Simulation summary

Formula	Space group	System	experimental value	Theory	Result
tetragonal Ni₂Zn₂BiAs	P4mm, tetragonal	-	-	PBEsol	crystal density 9.624 g/cc; mean distance to the closest neighbouring atom 2.561 Å; a-axis length 3.574 Å; unit cell dimension c 7.185 Å; mean distance between the bismuth site and the 5 closest atoms 2.681 Å
orthorhombic Au₂InAl₃	Fmm2, orthorhombic	-	-	PBEsol	crystal density 8.948 g/cc; mean distance to the closest neighbouring atom 2.696 Å; a-axis length 5.530 Å; lattice constant b 9.163 Å; unit cell dimension c 8.638 Å; mean distance between the gold site and the 10 closest atoms 2.767 Å
TiNb3Rh6Al2	P-3m1	-	-	r²SCAN	crystal density 9.171 g/cc; mean distance to the closest neighbouring atom 2.563 Å; a-axis length 4.399 Å; unit cell dimension c 10.79 Å; mean distance between the rhodium site and the 8 closest atoms 2.704 Å
monoclinic Al₂GeSiO₇	Cm, monoclinic	-	-	r²SCAN	crystal density 3.861 g/cc; mean distance to the closest neighbouring atom 1.696 Å; a-axis length 6.350 Å; lattice constant b 7.811 Å; unit cell dimension c 4.915 Å; β (conventional cell) 109.8 degrees
tetragonal Sr₂ZrTiO₆	P4/mmm, tetragonal	-	-	PBEsol	crystal density 5.255 g/cc; mean distance to the closest neighbouring atom 2.142 Å; a-axis length 5.664 Å; unit cell dimension c 4.041 Å; mean distance between the strontium site and the 12 closest atoms 2.841 Å
monoclinic ZrSi₃O₈	C2, monoclinic	-	-	PBEsol	crystal density 2.338 g/cc; mean distance to the closest neighbouring atom 1.649 Å; a-axis length 7.487 Å; lattice constant b 7.621 Å; unit cell dimension c 7.554 Å; β (conventional cell) 90.03 degrees
orthorhombic Hf₃SiO₈	Cmmm, orthorhombic	-	-	PBEsol	crystal density 9.652 g/cc; mean distance to the closest neighbouring atom 2.061 Å; a-axis length 6.850 Å; lattice constant b 9.840 Å; unit cell dimension c 3.530 Å; mean distance between the silicon site and the 8 closest atoms 2.044 Å
orthorhombic TaSbO₅	Amm2, orthorhombic	-	-	PBE	crystal density 6.432 g/cc; mean distance to the closest neighbouring atom 1.939 Å
inverse perovskite Ti₃AlN	-	+3% uniaxial strain along [110]	-	PBE	crystal density 4.328 g/cc; mean distance to the closest neighbouring atom 2.227 Å; shortest Al nearest-neighbour distance 2.892 Å; longest Al bond length in the first coordination shell 3.006 Å; mean ε_trans -1.129 %
rhombohedral Bi	-	-	density 9.79 g/cm³ (trigonal, single crystal, 295 K), a = 4.55 Å (hexagonal axes)	PBE	crystal density 9.438 g/cc; mean distance to the closest neighbouring atom 3.108 Å; a-axis length 4.584 Å; unit cell dimension c 12.12 Å; mean distance between the bismuth site and the 3 closest atoms 3.108 Å
FeCoMnNi	Pmmm	-	-	PBEsol	crystal density 9.147 g/cc; mean distance to the closest neighbouring atom 2.442 Å; a-axis length 3.453 Å; lattice constant b 3.455 Å; unit cell dimension c 3.476 Å; mean distance between the manganese site and the 12 closest atoms 2.447 Å
orthorhombic PbTiO₃	Imma, orthorhombic	-	PbTiO3 (perovskite, P4mm): density 8.014 g/cm³ (from unit-cell volume)	r²SCAN	crystal density 8.233 g/cc; mean distance to the closest neighbouring atom 2.111 Å; a-axis length 5.570 Å; lattice constant b 7.871 Å; unit cell dimension c 5.577 Å; mean distance between the lead site and the 12 closest atoms 2.786 Å
NbC	P-6m2	-	NbC (Fm-3m): density 7.788 g/cm³	PBEsol	crystal density 7.689 g/cc; mean distance to the closest neighbouring atom 2.257 Å; a-axis length 3.026 Å; unit cell dimension c 2.858 Å; mean distance between the carbon site and the 6 closest atoms 2.257 Å
monoclinic W₃HfO₈	P2/m, monoclinic	-	-	PBE	crystal density 10.10 g/cc; mean distance to the closest neighbouring atom 1.998 Å; a-axis length 4.970 Å; lattice constant b 2.864 Å; unit cell dimension c 9.910 Å; β (conventional cell) 90.86 degrees
orthorhombic NbZrGe₂O₈	Pmm2, orthorhombic	-	-	PBE+D3(BJ)	crystal density 5.905 g/cc; mean distance to the closest neighbouring atom 1.949 Å; a-axis length 3.422 Å; lattice constant b 3.526 Å; unit cell dimension c 10.66 Å; mean distance between the niobium site and the 4 closest atoms 1.944 Å
Sb2AlAs3	P3m1	-	-	PBE	crystal density 4.223 g/cc; mean distance to the closest neighbouring atom 2.604 Å; a-axis length 3.991 Å; unit cell dimension c 14.12 Å; mean distance between the antimony site and the 4 closest atoms 3.033 Å
BaB2C6	Amm2	-	-	PBE	crystal density 3.124 g/cc; mean distance to the closest neighbouring atom 1.633 Å; a-axis length 5.236 Å; lattice constant b 5.188 Å; unit cell dimension c 9.041 Å; mean distance between the barium site and the 12 closest atoms 3.035 Å
CrTaNbC3	I4mm	-	-	LDA	crystal density 9.929 g/cc; mean distance to the closest neighbouring atom 2.080 Å; a-axis length 3.064 Å; unit cell dimension c 12.89 Å; mean distance between the chromium site and the 6 closest atoms 2.141 Å
BaSnS3	P3m1	-	BaSnS3 (monoclinic): density 4.14 g/cm³ (experimental)	PBEsol	crystal density 4.282 g/cc; mean distance to the closest neighbouring atom 2.704 Å; a-axis length 4.503 Å; unit cell dimension c 7.779 Å; mean distance between the tin site and the 7 closest atoms 2.873 Å
hexagonal Mg₃SeTe₂	P6₃mc, hexagonal	-	-	PBE	crystal density 3.543 g/cc; mean distance to the closest neighbouring atom 2.701 Å; a-axis length 4.489 Å; unit cell dimension c 21.87 Å; mean distance between the magnesium site and the 4 closest atoms 2.747 Å
chalcopyrite CdSiAs₂	-	-	density 5.12 g/cm³ (chalcopyrite, 298 K, X-ray), a = 5.884, c = 10.882 Å (chalcopyrite, 298 K)	r²SCAN	crystal density 5.029 g/cc; mean distance to the closest neighbouring atom 2.437 Å; a-axis length 5.920 Å; unit cell dimension c 10.94 Å; mean distance between the cadmium site and the 4 closest atoms 2.650 Å
Ta2Mo2Se5Te3	P3m1	-	-	PBE+D3(BJ)	crystal density 8.389 g/cc; mean distance to the closest neighbouring atom 2.631 Å; a-axis length 3.408 Å; mean distance between the molybdenum site and the 6 closest atoms 2.592 Å
rhombohedral ZnGeN₂	R3m, rhombohedral	-	-	PBE	crystal density 5.753 g/cc; mean distance to the closest neighbouring atom 1.892 Å; a-axis length 3.224 Å; unit cell dimension c 15.97 Å
monoclinic WNb₂CN₂	C2, monoclinic	-	-	PBEsol	crystal density 10.74 g/cc; mean distance to the closest neighbouring atom 2.200 Å; a-axis length 6.409 Å; lattice constant b 5.067 Å; unit cell dimension c 4.080 Å; β (conventional cell) 107.0 degrees